First-principles data

Formula	Space group	System	Functional	Remark	Result
(1 1 0) tetragonal MoCu surface	P4/mmm	5.4 Å film	HISS	-	N(E) within ~0.2 eV of EF 0.906 states/eV per atom
tetragonal HfNi2Si2	I4/mmm	Bi_Ni, 5.56% Bi	DFT-PBEsol	-	N(E) within ~0.4 eV of EF 0.472 states/eV per atom
(1 0 0) tetragonal Mn2ZrGe2 surface	I4/mmm	3.8 Å film	DFT (LDA)	-	N(E) within ~0.2 eV of EF 0.976 states/eV per atom; spin polarisation of the electronic states near the Fermi level -13.25 %; maximum site-projected spin moment 4.083 μB
perovskite SrFeO3	-	In_Fe, 1 in 7	DFT-HSE06	-	ΔE_sub 1.15 eV
(1 0 0) tetragonal UIrSi3 surface	I4mm	4.1 Å film	PBEsol+SOC	-	work function φ 4.54 eV
tetragonal Ta2Pd	P4/nmm	neutral V_Ta (next to 1 Pd and 13 Ta), 24-atom cell	DFT-r2SCAN	-	N(E) within ~0.4 eV of EF 0.750 states/eV per atom
(0 1 0) monoclinic LaCO surface	C2/m	7.9 Å film	HSE06+D3(BJ)	-	ionization potential 5.39 eV
SrAuAs	I41md	(110) surface, 12.4 Å film	BEEF-vdW	-	ionization potential 3.95 eV
RuCo2Cu	I-4m2	-	DFT-PBEsol	doubtful	frequency of the lowest Γ-point optical mode (negative values denote imaginary frequencies) 196.8 cm^-1
hexagonal CrSi2	-	Ag_Si, 1 in 18	DFT-r2SCAN	doubtful: a missing or small moment may come from starting with too little spin, or none	ΔE_sub 3.01 eV
hexagonal Mo2Ru3Ni	P-6m2	-	DFT-r2SCAN	doubtful	volume per atom 13.9 Å3/atom
Cd3SnS4	P4/mmm	neutral S vacancy (next to 5 Cd and 1 Sn), 32-atom cell, from the pure elements	DFT-PBEsol	-	formation energy E_f 2.38 eV
rhombohedral ZrTaCo3Ni	R3m	-	EAM (force field)	-	Voigt–Reuss–Hill shear modulus 67.00 GPa; isotropic Young's modulus in the Voigt–Reuss–Hill (VRH) scheme 177.7 GPa; highest zone-center phonon frequency of the computed cell 399.5 cm^-1; ΔH_mix relative to ZrTaCo4 (F-43m) and ZrTaNi4 (F-43m) 0.842 meV atom⁻¹; isotropic Poisson ratio (VRH) 0.326; longitudinal wave velocity of the polycrystalline aggregate 4.963 km s⁻¹
monoclinic MgZn2V2O8	C2/m	-	DFT-HSE06	-	calculated electronic band gap 4.62 eV
Sn2GeSiO8	Imm2	-	DFT-r2SCAN	-	calculated direct band gap 2.562 eV
(0 0 1) monoclinic AgBS2 surface	C2/c	11.6 Å film	BEEF-vdW	-	ionization potential 6.25 eV
monoclinic TaWMo2Se8	Cm	Sb_Mo (site 1 of 2), 1 in 4	r2SCAN+D3(BJ)	-	ΔE_sub 4.45 eV
tetragonal RhPt3	I4/mmm	Ir_Rh, 1 in 8	DFT-HSE06	-	N(E) within ~0.4 eV of EF 1.210 states/eV per atom
Ge6SSeTe4	P1	neutral Ge vacancy (next to 1 S and 5 Te), 24-atom cell, from the pure elements	DFT-r2SCAN	-	formation energy E_f 0.42 eV
orthorhombic Cu3VS2Te2	Cmm2	Ag_Cu (site 2 of 2), 1 in 12	DFT-r2SCAN	-	unit cell dimension a 7.857 Å; lattice constant b 8.298 Å; c-axis lattice parameter 5.626 Å; average of the 6 shortest interatomic distances from the doping site 2.727 Å; atomic volume change ΔΩ/Ω0 2.070 %
orthorhombic TlScO2	Ima2	-	DFT-HSE06	-	calculated electronic band gap 3.59 eV
CoIrIn4	I422	-	DFT-r2SCAN	doubtful	ΔH_mix relative to IrIn2 (I4/mcm) and CoIn2 (I4/mcm) 20.43 meV atom⁻¹
rhombohedral Ga6Ge5	R-3c	Sn_Ga, 1 in 36	DFT-PBEsol	doubtful	ΔE_sub 0.59 eV
monoclinic TaW2Mo8	C2/m	-	DFT-r2SCAN	-	shortest interatomic contact 2.704 Å